Simulation summary

crystal, symmetry, case, theory, remark, result
(102) orthorhombic ZnSiAsP surface, I212121, -, the study of adsorption in HSE06 (starting from r2SCAN's structures), -, Ead of O using HSE06 0.20 eV; Ead of S using HSE06 -0.33 eV; difference in adsorption energies (O minus S) at the HSE06 level 0.53 eV
MgHgSi2P4, I-4, (110) surface, r2SCAN+rVV10, from the mean of two faces 0.4 eV apart, CBM depth below vacuum (semi-local functional) 3.92 eV; ionisation potential from a semi-local functional 5.68 eV
orthorhombic Ca2In2O5, Pnma, -, r2SCAN, -, crystallographic density Dx 5.07 g/cm^3; decomposition energy (negative if stable) 70 meV atom⁻¹; crystal binding energy relative to isolated atoms 4.98 eV atom⁻¹
hexagonal Sc5Ge3, P63/mcm, -, PBEsol, -, crystallographic density Dx 4.70 g/cm^3; density of states at the Fermi energy 0.59 per eV per atom